Calculated properties

Formula & Symmetry & Theory & Remark & ΔH$_{f}$ [eV/atom] & expt. \\
\hline
MgZnGe4O10 & Amm2 & DFT-PBE & - & -1.66 & - \\
Li$_{2}$AgVO$_{4}$ & Pmn2$_{1}$ & PBE+U & - & -2.08 & - \\
HoNi9Si4 & I4/mcm & DFT-PBE & - & -0.58 & - \\
Eu3Rh3Sb4 & I-43d & PBE+U & - & -0.63 & - \\
Ir$_{2}$Cu & I4/mmm & MACE-MPA-0 (machine-learned potential) & - & 0.10 & - \\
BiVO$_{4}$ (bismuth orthovanadate) & Cmmm & DFT (LDA) & - & -1.99 & - \\
ZnSnO$_{2}$ & P4mm & PBE+D3(BJ) & - & -1.13 & - \\
D03 Cu$_{3}$Al & - & DFT-PBEsol & - & -0.18 & Cu3Al (phase not stated): formation enthalpy -16.8 kcal/mol (298 K) \\
CoPt3SiGe3 & Pm & AM05 & - & -0.47 & - \\
ZnSnN$_{2}$ (zinc tin nitride) & R3m & MACE-MPA-0+D3(BJ) (machine-learned potential) & - & 0.00 & - \\
RuCoPdSi$_{6}$ & P3m1 & optB86b-vdW & doubtful: it includes the strain energy of another functional's geometry & -0.30 & - \\
Ca$_{2}$CdZnS$_{4}$ & P4/mmm & DFT-PBE & - & -1.25 & - \\
InAs (indium(III) arsenide) & P4/nmm & PBE+D3(BJ) & - & 0.02 & InAs (ZnS type, F-43m): formation enthalpy -57.7 kJ/mol, or -0.299 eV/atom (298 K) \\
Al$_{3}$As$_{2}$Sb & I-4m2 & PET-MAD-S 1.6 (machine-learned potential) & - & -0.47 & - \\
TaNbC2 & P4/mmm & DFT-PBE & - & -0.64 & - \\
GeS (germanium monosulfide) & F-43m & PET-OMat-S (machine-learned potential) & doubtful: it includes the strain energy of another functional's geometry & 0.01 & GeS (Pnma): formation enthalpy -69 kJ/mol (298 K) \\